First-principles data

I-Cu2S4W, native S interstitial by DD-RSH-CAM -> transition level above valence band (+1/0) 0.51 eV, transition level below conduction band (+1/0) 2.29 eV, transition level above valence band (0/-1) 2.61 eV, transition level below conduction band (0/-1) 0.19 eV
triclinic C2H5CdN3O5S(110) (space group No. 2), terminated by H over H, H, H, O, O, CN and H, from the bulk band edges by DFT-HSE06 -> ionization energy 7.66 eV
HfO2, O-vacancy-assisted migration of O-site F, polar orthorhombic, triply positive by DFT-r2SCAN (remark: The guest and the vacancy have formal charges of one sign, so they may repel, and be kept together only by the definition; this method missed its lab check) -> migration barrier (along [0 0 1]) 0.61 eV
monoclinic C9H4MnN2O4(10-3) (space group No. 14), terminated by O (out of C3ONH) over H (out of COH2), C (out of MnC2ON), CH (out of C2OH), CO (out of C2OH), MnCON (out of MnC2ON), COH (out of COH2), C3ONH, 2 C, C3NH (out of C3ONH) and COH2 by r²SCAN+rVV10 -> filled surface states above valence top 0.13 eV, tensile surface stress averaged over directions 0.1 N/m